tetragonal AlZrSc (#129) was studied in r2SCAN, where its L* (CIELAB colour) equals 78, its CIE a* equals -1, its CIELAB b* equals 5 and its chroma C* equals 5.